Calculated properties

## triclinic Al3InN6Sc2 [P1, triclinic], on the lattice of Ga2Al3InN6
PBEsol results
mean nearest-neighbour distance: 1.900 angstrom
mean bond length between the Sc site and its 4 nearest neighbours: 2.037 angstrom

## BaNiO3 [P63mc]
PBEsol results
calculated energy gap: 1.1 eV

## cubic Cl6GaW [F-43m, cubic]
LDA results
DOS within ~0.2 eV of EF: 0.713 states/eV per atom

## orthorhombic Si6TaV2 [C222, orthorhombic], +3% biaxial strain in the (001) plane
PBEsol results
atomic volume: 14 Å³/atom

## rhombohedral Ag2Cl6NaSc [R3, rhombohedral]
optPBE-vdW results
remark: doubtful
lowest zone-centre optic mode frequency (negative when imaginary): 16.08 1/cm

## tetragonal AgGa2LiSe4 [I-4, tetragonal]
r2SCAN+D3(BJ) results
hole conductivity effective mass (directional harmonic mean): 0.491 mₑ

## tetragonal GePt3Y [P4mm, tetragonal]
HSE06 results
B0: 135 GPa

## Ni3Se2 [Cmcm]
HSE06 results
calculated energy gap: 0.0 eV

## LaLuAl2O6 [Imm2]
MACE-MPA-0 (machine-learned potential) results
lowest zone-centre optic mode frequency (negative when imaginary): -53.25 1/cm

## monoclinic CuLa2OP2 [C2/m, monoclinic]
SOGGA results
DOS within ~0.4 eV of EF: 0.148 states/eV per atom

## tetragonal LaMg3Sc2 [P4/mmm, tetragonal]
SevenNet-l3i5 (machine-learned potential) results
remark: doubtful: it relaxed to a cell whose proportions differ from the given one's by over 8%
C44: 31.10 GPa
Poisson's ratio (Hill): 0.351
longitudinal wave speed cL in a polycrystal: 4.478 km/s
transverse sound velocity vt of the polycrystalline aggregate: 2.143 km/s
Debye temperature from elastic wave velocities: 242.1 K

## trigonal BaO6PbTe [P312, trigonal]
PBEsol results
remark: without LO-TO splitting
ω_max(Γ): 650 1/cm

## tetragonal ordered Mg0.4Hg0.6Te [I-4m2, tetragonal]
HSE06 results
calculated energy gap: 1.1 eV

## trigonal C2NbSi [P3m1, trigonal]
r2SCAN results
atomic volume: 12 Å³/atom

## trigonal Cs2F6Re [P-3m1, trigonal], +0.75% biaxial strain in the (0001) plane
OFR2 results
magnetic moment: 0.3 Bohr magnetons per atom

## hexagonal AgH [P6_3mc, hexagonal]
PBEsol results
atomic volume: 11 Å³/atom